Computed values

Crystal  Space group  Method  ion-clamped dielectric constant (r²SCAN)
LaYO2(O2)  #8  DFT-r2SCAN  4.03